{"compound": "SnSe2", "space_group": "R3m", "system": "pressurized to 0.5 GPa", "method": "rev-vdW-DF2", "density of states N(E) averaged over approximately E_F ± 0.2 eV [states/eV per atom]": 0.401, "average band velocity magnitude at E_F [10⁵ m/s]": 6.535}